Computed values

According to HSE06 on r2SCAN geometries, an In atom (neighbours O at 1.99, 2.04, 2.06 and 2.14 Å; nearest metal Zn at 3.09 Å; 2.47 Å from the defect) at an O vacancy (charge +2; the missing O was bonded to 2 In and 1 Ga; nearest metals In at 2.3 Å, In at 2.5 Å, Ga at 3.0 Å, In at 3.2 Å and Ga at 3.4 Å) in amorphous InGaZnO4 (remark: such values missed their lab check, which had only other elements; a learned potential made the glass) has a C_Q (e²qQ/h) of ¹¹⁵In of 346 MHz and an electric field gradient asymmetry parameter of 0.69. According to DFT (r2SCAN), an In atom (bonded to 5 O; 2.99 Å from the defect) at an O vacancy holding one H (charge -1; as H on metal; the missing O was bonded to 3 In and 1 Zn; nearest metals In at 1.7 Å, Zn at 2.0 Å, Zn at 2.2 Å, Zn at 2.7 Å and Zn at 3.0 Å) in amorphous In-Zn oxide (In:Zn = 1:3) (remark: such values missed their lab check, which had only other elements; a learned potential made the glass; it may ionize in a larger cell; metals trap two of the electrons, and in HSE06 such forms are almost never as stable as charge +1) has a C_Q (e²qQ/h) of ¹¹⁵In of 175 MHz and an electric field gradient asymmetry parameter of 0.73. At the HSE06 on r2SCAN geometries level, an In atom (bonded to 6 O; 3.98 Å from the defect) at interstitial H (charge -1; as H on metal; nearest metals Zn at 1.6 Å, In at 2.0 Å, In at 3.3 Å, Ga at 3.4 Å and In at 3.6 Å) in non-crystalline In–Ga–Zn oxide with [In]:[Ga]:[Zn] = 2:2:1 (remark: such values missed their lab check, which had only other elements; a learned potential made the glass; usually not the lowest form at this charge; includes a lasting rearrangement of the glass; the sign means little, as η is near 1) shows a C_Q (e²qQ/h) of ¹¹⁵In of 156 MHz. At the r2SCAN with semicore states level, an In atom (bonded to 6 O at 2.13 to 2.27 Å) (the lower in coupling of 2 such) in non-crystalline In–Ga–Zn oxide with [In]:[Ga]:[Zn] = 5:1:6 (pristine, quenched model 1) (remark: such values missed their lab check, which had only other elements; a learned potential made the glass) shows a C_Q (e²qQ/h) of ¹¹⁵In of -96 MHz. According to DFT (r2SCAN), an In atom (with a share of the trapped electrons; neighbours O at 2.23, 2.23, 2.23 and 2.25 Å; nearest metal Zn at 2.68 Å; 2.15 Å from the defect) at an O vacancy holding one H (charge -1; as H on metal; the missing O was bonded to 2 In and 2 Zn; nearest metals Zn at 1.5 Å, In at 2.1 Å, In at 2.2 Å, Zn at 2.4 Å and In at 3.4 Å) in non-crystalline In–Ga–Zn oxide with [In]:[Ga]:[Zn] = 2:1:1 (remark: such values missed their lab check, which had only other elements; a learned potential made the glass; it may ionize in a larger cell; metals trap two of the electrons, and in HSE06 such forms are almost never as stable as charge +1) has a C_Q (e²qQ/h) of ¹¹⁵In of 323 MHz and an electric field gradient asymmetry parameter of 0.70. According to DFT (r2SCAN), an In atom (bonded to 6 O; 2.87 Å from the defect) at interstitial H (charge -1; as a hydroxyl; nearest metals In at 2.6 Å, In at 2.7 Å, In at 2.8 Å, In at 2.9 Å and In at 2.9 Å) in In2O3 in the amorphous state (remark: such values missed their lab check, which had only other elements; a learned potential made the glass; it may ionize in a larger cell; metals trap two of the electrons, and in HSE06 such forms are almost never as stable as charge +1; includes a lasting rearrangement of the glass) has a C_Q (e²qQ/h) of ¹¹⁵In of 135 MHz and an electric field gradient asymmetry parameter of 0.07. At the HSE06 on r2SCAN geometries level, an In atom (bonded to 5 O; 3.64 Å from the defect) at interstitial H (charge -1; as H on metal; nearest metals In at 1.8 Å, Zn at 2.3 Å, In at 2.8 Å, Zn at 3.0 Å and Zn at 3.1 Å) in non-crystalline In–Ga–Zn oxide with [In]:[Ga]:[Zn] = 4:2:3 (remark: such values missed their lab check, which had only other elements; a learned potential made the glass; usually not the lowest form at this charge) shows a C_Q (e²qQ/h) of ¹¹⁵In of 325 MHz. According to DFT (r2SCAN), an In atom (bonded to 5 O at 2.05 to 2.33 Å) in non-crystalline In–Ga–Zn oxide with [In]:[Ga]:[Zn] = 3:1:2 (pristine, quenched model 5) (remark: such values missed their lab check, which had only other elements; a learned potential made the glass) has a C_Q (e²qQ/h) of ¹¹⁵In of 270 MHz and an electric field gradient asymmetry parameter of 0.18. At the HSE06 on r2SCAN geometries level, an In atom (bonded to 6 O; 3.86 Å from the defect) at interstitial H (charge -1; as H on metal; nearest metals In at 1.8 Å, Ga at 2.4 Å, Zn at 2.6 Å, Zn at 2.7 Å and Ga at 3.3 Å) in amorphous In-Ga-Zn oxide (In:Ga:Zn = 1:1:4) (remark: such values missed their lab check, which had only other elements; a learned potential made the glass; usually not the lowest form at this charge) shows a C_Q (e²qQ/h) of ¹¹⁵In of 95 MHz. At the HSE06 on r2SCAN geometries level, an In atom (bonded to 6 O at 2.08 to 2.37 Å) (the lower in coupling of 2 such) in a-In-Ga-O (cation ratio In:Ga = 3:1) (pristine, quenched model 3) (remark: such values missed their lab check, which had only other elements; a learned potential made the glass; the sign means little, as η is near 1) shows a C_Q (e²qQ/h) of ¹¹⁵In of 156 MHz. According to DFT (r2SCAN), an In atom (bonded to 5 O at 2.06 to 2.19 Å) in amorphous In-Ga oxide (In:Ga = 1:1) (defect-free, quenched sample 4) (remark: such values missed their lab check, which had only other elements; a learned potential made the glass) has a C_Q (e²qQ/h) of ¹¹⁵In of 261 MHz and an electric field gradient asymmetry parameter of 0.84. According to HSE06 on r2SCAN geometries, an In atom (bonded to 4 O and 1 H; to 5 O without the defect; 1.92 Å from the defect) at an O vacancy holding one H (charge +1; as H on metal; the missing O was bonded to 1 In and 2 Zn; nearest metals Zn at 1.9 Å, In at 2.0 Å, Zn at 2.0 Å, In at 3.2 Å and Zn at 3.3 Å) in a-In-Zn-O (cation ratio In:Zn = 1:2) (remark: such values missed their lab check, which had only other elements; a learned potential made the glass) has a C_Q (e²qQ/h) of ¹¹⁵In of 186 MHz. At the LAK on r2SCAN geometries level, an In atom (bonded to 5 O at 2.05 to 2.39 Å) in a-In-Ga-O (cation ratio In:Ga = 2:1) (pristine, quenched model 2) (remark: such values missed their lab check, which had only other elements; a learned potential made the glass; the sign means little, as η is near 1) shows a C_Q (e²qQ/h) of ¹¹⁵In of -268 MHz. At the HSE06 on r2SCAN geometries level, an In atom (bonded to 4 O at 2.02 to 2.11 Å) in a-In-Zn-O (cation ratio In:Zn = 5:1) (pristine, quenched model 1) (remark: such values missed their lab check, which had only other elements; a learned potential made the glass; the sign means little, as η is near 1) shows a C_Q (e²qQ/h) of ¹¹⁵In of -166 MHz. At the LAK on r2SCAN geometries level, an In atom (bonded to 6 O at 2.12 to 2.36 Å) in non-crystalline In–Ga–Zn oxide with [In]:[Ga]:[Zn] = 1:3:6 (pristine, quenched model 3) (remark: such values missed their lab check, which had only other elements; a learned potential made the glass) shows a C_Q (e²qQ/h) of ¹¹⁵In of -175 MHz. At the DFT (r2SCAN) level, an In atom (bonded to 6 O at 2.08 to 2.63 Å) in non-crystalline In–Ga–Zn oxide with [In]:[Ga]:[Zn] = 10:1:1 (pristine, quenched model 2) (remark: such values missed their lab check, which had only other elements; a learned potential made the glass) shows a C_Q (e²qQ/h) of ¹¹⁵In of -202 MHz and an electric field gradient asymmetry parameter of 0.57. At the DFT (r2SCAN) level, an In atom (bonded to 5 O at 2.12 to 2.17 Å) in non-crystalline In–Ga–Zn oxide with [In]:[Ga]:[Zn] = 2:1:2 (pristine, quenched model 1) (remark: such values missed their lab check, which had only other elements; a learned potential made the glass) shows a C_Q (e²qQ/h) of ¹¹⁵In of 180 MHz and an electric field gradient asymmetry parameter of 0.71. At the HSE06 on r2SCAN geometries level, an In atom (bonded to 5 O; 2.61 Å from the defect) at an O vacancy (charge +2; the missing O was bonded to 4 In; nearest metals In at 2.1 Å, In at 2.3 Å, In at 2.6 Å, In at 2.7 Å and Zn at 3.0 Å) in a-In-Zn-O (cation ratio In:Zn = 1:1) (remark: such values missed their lab check, which had only other elements; a learned potential made the glass; includes a lasting rearrangement of the glass) shows a C_Q (e²qQ/h) of ¹¹⁵In of 221 MHz.